Simulation summary

Within r2SCAN+D3(BJ), HfSnS2Te2 (P-3m1, #164) ((0001) in-plane biaxial strain of +2%) is found to have a strain along the (0001) plane normal of -1.463 %.